First-principles data

r2SCAN+rVV10 predicts that the band of the Si-O stretch of OH bonded to Si (mixed with the motion of the slab's own bonds; the lower in wavenumber of 2 such; 2 modes per cell) at the reacting site before the step O-H* + O-HfBr3* → (O)2HfBr2* + HBr (earlier: HfBr4 binds at O-H and loses Br as HBr) on OH-terminated amorphous SiO2 (4.1 OH nm⁻²) (supercell cross-section 1.5 nm²) (remark: not checked against measurements; one small patch, and a learned potential made the glass) has an infrared intensity (per cell, field normal to the surface) of 56 km/mol.
HSE06 (partly with r2SCAN force constants) + T-matrix and Boltzmann transport predicts that Sr on Zn's site in wurtzite ZnO [P63mc] (neutral, 1e20 defects/cm³) (remark: the same calculation in r2SCAN missed its lab check) has a mean phonon-defect scattering rate from the mass change alone (1.5 THz) of 0.11 ns⁻¹, a mean phonon-defect scattering rate from the mass change alone (2 THz) of 0.47 ns⁻¹, a mean phonon-defect scattering rate from the mass change alone (3 THz) of 6.9 ns⁻¹ and a mean phonon-defect scattering rate from the mass change alone (4 THz) of 6.7 ns⁻¹.
r2SCAN+rVV10 predicts that the band of the antisymmetric deformation of CH3 bonded to Si (6 modes per cell) at the reacting site after the step O-H* + SiMe3(NMe2) → O-SiMe3* + HNMe2 on OH-terminated amorphous HfO2 (6.7 OH nm⁻²) (supercell cross-section 1.2 nm²) (remark: not checked against measurements; one small patch, and a learned potential made the glass; the product may have lower forms) has an infrared intensity (per cell, field normal to the surface) of 3.2 km/mol.
DD-r2SCAN predicts that O on the C site complexed with a C monovacancy in 4H-SiC (at the h site of C and the k site of C, spin moment 0 μB in charge state +2 and 1 μB in charge state +1) (remark: such barriers missed their lab check, and real ones can be far lower) has a Marcus capture barrier (electron capture at charge +2) of 1.08 eV, a classical capture barrier from the configuration-coordinate curves (hole capture at charge +1) of 0.43 eV and a Marcus capture barrier (hole capture at charge +1) of 0.27 eV.
harmonic transition-state theory on rev-vdW-DF2 predicts that the reaction NiCp(NO)* → Ni(NO)* + (Cp)* on Ni-terminated δ-Ni2Si(100) (axes b < a < c) precovered with 4.8 I per nm² (1.05 nm² cell) (remark: this method missed its lab check on clean surfaces' barriers; the saddle has no imaginary mode on a rigid slab; may be too fast, as any rise to the separated fragments isn't counted) has a log10 of the forward rate constant in s⁻¹ (200 °C) of 2.8, a log10 of the forward rate constant in s⁻¹ (300 °C) of 4.5, a log10 of the forward rate constant in s⁻¹ (400 °C) of 5.7 and a log10 of the reaction probability per collision from the gas (300 °C, if the layer doesn't block it) of -1.0.
HSE06-D3(BJ)//r2SCAN+rVV10 with a CCSD(T) cluster correction predicts that the etch step (*N)2(*NH)SiCl + H2O(g) → (*N)2SiCl(OH)···*NH2 (H2O adding across the Si-N back bond (to *NH)) on β-Si3N4(0001) with 6.0 Cl and 6.0 NH per nm² (1.50 nm² cell) (remark: r2SCAN+rVV10 missed its lab check on barriers) has an activation barrier (from the adsorbed state) of 1.92 eV and a transition-state energy (relative to the separated reactants) of 1.77 eV.
HSE06 hybrid DFT predicts that Si on the Sb site complexed with Te on the Sb site in GaSb (lowest-energy structure taken separately for each charge) (remark: not checked against measurements) has a change in formation energy at a hydrostatic volume change of -1.5% (charge 0) of -59 meV, a change in formation energy at a hydrostatic volume change of +1.5% (charge 0) of 55 meV, a change in formation energy at -2% biaxial strain in the (001) plane in the most favourable orientation (charge 0) of -96 meV, a change in formation energy at +2% biaxial strain in the (001) plane in the most favourable orientation (charge 0) of 81 meV, a change in formation energy at -1% strain under uniaxial stress along [110] in the most favourable orientation (charge 0) of -24 meV and a change in formation energy at +1% strain under uniaxial stress along [110] in the most favourable orientation (charge 0) of 19 meV.
PW6B95-D3(BJ)//ωB97X-D3(BJ) predicts that the bimolecular gas-phase exchange Ti(CH3)2Cl2 + Al(CH3)3 → Ti(CH3)3Cl + Al(CH3)2Cl (remark: not checked against measurements; a lower saddle may exist) has a transition-state enthalpy at 298 K (relative to the separated reactants, singlet path, step 1 of 2) of -31.8 kJ/mol.
DFT (PBEsol) gives a 2-atom Bi cluster on bare TaC(100) (lowest form found, unreacted with the surface) (remark: the same calculation in r2SCAN+rVV10 missed its lab check) a binding energy per atom against isolated adatoms (positive if bound) of -0.12 eV, an energy to detach one atom as an isolated adatom of -0.25 eV and a binding energy per atom against free atoms (positive if bound) of 3.11 eV.
r2SCAN meta-GGA predicts that a Ga atom (neighbours O at 1.86, 1.91, 1.96 and 1.97 Å; H at 1.79 Å; nearest metal Zn at 2.88 Å; 1.7 Å from the defect) at an O vacancy holding two H (charge +2; as one H on metal and a hydroxyl; the missing O was bonded to 1 In, 2 Ga and 1 Zn; nearest metals Ga at 1.7 Å, Zn at 2.0 Å, In at 2.2 Å, Ga at 2.9 Å and In at 3.8 Å) in amorphous indium gallium zinc oxide with an atomic ratio of In:Ga:Zn = 2:1:1 (remark: not checked against measurements; a learned potential made the glass; without the cell's charged background, about 0.2 eV higher per unit of positive charge; with the core hole its sign may differ) has an initial-state Ga 1s binding-energy shift (relative to its element's mean in the defect-free film) of 0.63 eV and an initial-state Ga 1s binding-energy shift (relative to the same atom without the defect) of 0.20 eV.
optB88-vdW//rev-vdW-DF2 gives C2H5 adsorbed on I-precovered Ru(0001) with 4.9 I atoms per nm² (cell cross-section 1.02 nm^2) (remark: the same calculation in rev-vdW-DF2 missed its lab check on clean surfaces) a formation energy (against CH4(g) and H2(g)) of 1.40 eV and a change in adsorption energy from the clean surface (positive if weaker) of 0.57 eV.
r2SCAN meta-GGA predicts that O diffusion along the coincidence interface of Ir(111) with bcc Ta(110) (6:5 surface cells in registry, relative rotation 19.5°, tantalum strained by 0.8% and -1.3%) (remark: this method missed its lab check; an idealized interface; metastable, as the host can rebuild around the defect) has an energy of the substitutional O above the most stable state of O there of 0.28 eV.
r2SCAN+rVV10 predicts that zinc blende AlN with In on 12.5% of the cation sites and La on 12.5% of the cation sites (stress-free, one quasi-random Al36In6La6N48 cell) (remark: not checked against measurements) has a lattice constant a of 4.584 Å.
ωB97M-V//ωB97X-D3(BJ) gives the gas-phase ligand exchange Pt(CH3)2(cod) + SiH2Cl2 → PtH(CH3)(cod) + SiHCl2CH3 (cod: 1,5-cyclooctadiene) (remark: not checked against measurements) a reaction enthalpy at 298 K of -56.4 kJ/mol, a Gibbs energy of reaction at 100 °C and 1 bar of -62.7 kJ/mol, a Gibbs energy of reaction at 200 °C and 1 bar of -64.5 kJ/mol, a Gibbs energy of reaction at 300 °C and 1 bar of -66.3 kJ/mol and a Gibbs energy of reaction at 400 °C and 1 bar of -68.1 kJ/mol.
transition-state theory on r2SCAN+rVV10 with RPBE's prefactor gives one Pt adatom on strained Ni(111) (ε_xx = ε_yy = +1.5%) (remark: not checked against measurements; the adatom is metastable, as it's lower once it enters or rearranges the surface) a rate per path of hopping in the easiest direction (25 °C) of 1.3e+10 s⁻¹ and a rate per path of hopping in the easiest direction (100 °C) of 3.4e+10 s⁻¹.
r2SCAN meta-GGA predicts that O on the N site complexed with Si on the B site in BN [No. 216] (charge 0, atom: B with 3 N at 1.53 to 1.75 Å and 1 Si at 2.05 Å, 2.1 Å from the defect) has a Bader charge of B (ground state) of 1.05 e and a change in the Bader charge of B (from the perfect crystal) of -1.14 e.